Measurements on SiO2 (amorphous) find an ionisation energy of 9.4 eV. r2SCAN+rVV10 predicts that the (001) surface of rutile-type SiO2 (4.0 Å thick) has an ionization potential (IP) of 7.27 eV.
DFT (LDA) predicts that a neutral Nb vacancy in NbWS4 (space group P-6m2) (24-atom cell) has a N(E) within ~0.4 eV of EF of 0.265 states/eV per atom.
Measurements on NaNbO3 (orthorhombic, Pbcm) find a formation enthalpy of -1287 kJ/mol, or -2.668 eV/atom (298 K). SevenNet-0+D3(BJ) (machine-learned potential) gives ilmenite-type NaNbO3 (space group R-3) a heat of formation of -2.48 eV/atom.
PBEsol+D3(BJ) gives the (100) surface of CdZn2S2Se (space group I-4m2) (4.0 Å film) an ionization potential (IP) of 5.82 eV.
r2SCAN+rVV10 gives GeBiSbTe4 (space group R3m) (remark: doubtful: the gap is so narrow that the bands may be inverted) a mh* (harmonic average over directions) of 0.350 mₑ.
DFT-HSE06 gives the (110) surface of YScN2 (space group P4/mmm) (21.3 Å thick) a theoretical direct band gap of 1.009 eV.
DFT-PBEsol predicts that substitutional Nb on the Ta site (NbTa) in Ta2O5 (space group Cmmm) (1 in every 8 substituted) has a cell parameter a of 3.844 Å, a lattice parameter b of 13.02 Å, a unit-cell edge length c of 3.864 Å, an average distance from the dopant site to its 6 nearest neighbors of 1.993 Å and a volumetric strain based on volume per atom of -0.082 %.
DFT (LDA) predicts that a neutral Sb interstitial (Sb(i)) in BiSb3Se6 (space group Cm) (30-atom cell, μi = μi(pure element)) (remark: doubtful: it includes the strain energy of another functional's geometry) has a defect formation enthalpy ΔHf of 1.85 eV.